Calculated properties

DD-RSH-CAM predicts that In-site As (As_In) in Al7 In1 N8 [Cm] (chemically ordered alloy) has a (+2/0) defect level above the top of the valence band of 3.85 eV and a (+2/0) defect level below the bottom of the conduction band of 1.38 eV. RPBE at r2SCAN's lattice gives N on O's site next to a vacancy of La in rhombohedral LaAlO3 [R-3c] (charge +2, C1 symmetry, local vibrational mode: the 3rd highest of 3 found about its light atoms) (remark: its lab check passed, but had no case like this; the structure may be metastable in r2SCAN; further local modes may be missing) a harmonic frequency of 855 cm⁻¹. HSE06 on r2SCAN geometries gives an O atom (bonded to 2 In and 2 Zn; 3.48 Å from the defect) at an O vacancy (charge +2; the missing O was bonded to 2 In, 1 Ga and 1 Zn; nearest metals In at 2.3 Å, In at 2.3 Å, Zn at 2.5 Å, Ga at 2.9 Å and Ga at 3.2 Å) in amorphous InGaZnO4 (remark: such values missed their lab check; a learned potential made the glass; the sign means little, as η is near 1) a C_Q(¹⁷O) of 1.77 MHz. r2SCAN on HSE06 geometries gives C-site O paired with Si-site P (O_C–P_Si) in 4H-silicon carbide (4H polytype, charge +2, spin 1/2, on the hexagonal site of C and the quasi-cubic site of Si, about Cs symmetry, nucleus: C with 4 Si at 1.87 to 1.90 Å, 4.57 Å from the atom with the most spin, mean of 2 alike) an integrated spin magnetization in the atom's Voronoi volume of 0.018 electrons.